DFT results

PBE predicts that Pd3Pt5 in I4/mmm (remark: doubtful: it includes the strain energy of another functional's geometry) has a mixing energy relative to Pt and Pd in the Fm-3m structure of -22.19 meV per atom.